First-principles data

crystal & symmetry & case & theory & remark & result \\
\hline
PbSiC3 & R3m & - & rMS-RPBEl & - & DOS within ~0.2 eV of EF 0.251 states/eV per atom \\
tetragonal Mn5Fe4Ni & P4/mmm & - & PET-OMat-S (machine-learned potential) & - & softest optical mode frequency at q = 0 (negative if unstable) 86.93 cm-1 \\
monoclinic Zr4CoNiGe2Si2 & Cm & - & PET-OMat-S (machine-learned potential) & - & softest optical mode frequency at q = 0 (negative if unstable) 102.8 cm-1 \\
CdSnZn2O4 & Imm2 & on the lattice of MgSnZn2O4 & HSE06+D3(BJ) & - & calculated Eg 1.68 eV \\
Sc4PdAg3 & P4/mmm & - & LAK & doubtful: it includes the strain energy of another functional's geometry & E_form -0.28 eV atom⁻¹ \\
rhombohedral Mo2CoPtAl8 & R3 & ε_biax = -1.5% in the (10-10) plane & PET-OMat-S (machine-learned potential) & - & volume 14.6 A^3/atom \\
orthorhombic Ca2PtAu & Amm2 & -1.2% strain applied along the [100] axis & CHGNet 0.3.0 (machine-learned potential) & without LO-TO splitting & maximum zone-center phonon frequency (no LO-TO splitting) 153 cm-1 \\
monoclinic Nb4Co3Ni3Cu2 & Pm & - & PET-OMat-S (machine-learned potential) & - & E_form -0.10 eV atom⁻¹ \\